{"formula": "Li2MgPbS4", "sg": "I-4", "xc": "DFT (PBEsol)", "mean electron effective mass [m_e]": 0.40}
{"formula": "SnGe4Si7", "sg": "Cm", "xc": "GFN1-xTB (tight binding)", "remark": "doubtful: the gap is so narrow that the bands may be inverted", "mean electron effective mass [m_e]": 0.30}